formula; case; functional; remark; result
β-Si₃N₄(0001) at surface densities of 6.0 F nm⁻² and 6.0 NH nm⁻²; "etch step (*N)SiF3 + HF(g) → *NH + SiF4(g) (HF breaking the last Si-N back bond; once the site has reacted with 2 HF), simulation cell of 1.50 nm²"; r²SCAN+rVV10; this method missed its lab check on barriers; "energy barrier from the adsorbed reactants to the transition state 1.12 eV; saddle-point energy relative to the separated-reactant asymptote 0.75 eV; transition-state energy relative to the adsorbed products 1.80 eV"
α-cristobalite SiO₂(101) surface with 4.9 single silanol groups/nm²; reaction O-H* + BCl3 + H2O → O-BCl2* + HCl + H2O (first ligand exchange), in-plane supercell area of 1.63 nm²; rev-vdW-DF2//r²SCAN+rVV10; r2SCAN+rVV10 missed its lab check on barriers; "E_a from an intermediate 0.53 eV; saddle-point energy relative to the reactant asymptote -1.29 eV; ΔE‡_rev (from an intermediate) 0.48 eV; effective activation barrier E_eff (maximum height of any state above any preceding state, desorption included) 1.23 eV"
H-covered Si(111); reaction GaCH3(g) + H* → GaH(CH3)* (insertion in a surface bond) at a surface Si atom, 1.15 nm² cell; HSE06-D3(BJ)//r²SCAN+rVV10; not checked against measurements; "activation barrier from the adsorbed state 0.61 eV; ΔE_TS with reactants at infinite separation as reference 0.15 eV; reverse barrier 1.51 eV; overall reaction barrier, maximum energy rise from any state to a subsequent state 0.61 eV"
otherwise H-covered Ge(110); reaction I* + H* → HI(g) (recombinative desorption) at two bonded surface atoms (Ge-I and Sn-H), 1.36 nm² cell; rev-vdW-DF2//r²SCAN+rVV10; r2SCAN+rVV10 missed its lab check on barriers; "reaction barrier 1.29 eV; barrier for the back reaction of the adsorbed products 0.11 eV; ΔE‡_overall, largest rise from any state to a subsequent one, desorption step included 1.50 eV"